* HfNbF6 (Fm-3m), +0.5% biaxial strain in the (111) plane: r²SCAN lattice constant a 8.280 Å, density 4.510 g/cm³, mean distance to the nearest neighbour 2.026 Å, shortest distance from F to its first shell of neighbours 2.011 Å, longest distance from F to its first shell of neighbours 2.129 Å, strain normal to the (111) plane -1.043 %
* Cu2BiScSe4 (Fmm2): PBEsol volume 25 Å³/atom
* TiRu₄Al₃ (P4/mmm): MS2 density of states within about 0.2 eV of the Fermi level 0.705 states/eV per atom
* Mn2Li3Au3 (Pmmm): SOGGA11 (remark: not the ground state; doubtful: it relaxed to a cell whose proportions differ from the given one's by over 8%) magnetic moment 1.0 μB/atom
* Fe₅Co₂Ni (Cmm2): EAM (force field) lowest optical phonon at the zone centre (negative if imaginary) 23.13 cm⁻¹
* Zn₅HgSe₃Te₃ (P3m1), at 1.5 GPa: HSE06 onset of strong absorption (10 per μm) 3.273 eV, reflectance at 589 nm 23.29 %, refractive index at 589 nm 2.854, extinction coefficient at 589 nm 0.168, refractive index at 193 nm 2.320, extinction coefficient at 193 nm 2.169
* Sc₄Fe₂O (I4/mmm), keeping the Sc₄Ga₂O lattice: r²SCAN mean distance to the nearest neighbour 2.418 Å, mean distance from the Fe site to its 9 nearest neighbours 2.952 Å
* Fe₂NiSn (P4/mmm): PBEsol lowest optical phonon at the zone centre (negative if imaginary) 133.1 cm⁻¹